Simulation summary

formula, space group, functional, remark, diffusion barrier of oxygen vacancies along the easiest route [eV]
Ca₃Hf₂O₇, "Cmc2₁, no. 36", "r2SCAN (on a learned potential's structures, which DFT didn't relax again where its forces were small, with any size correction from that potential's own relaxations)", here with no correction for the supercell's size, 0.82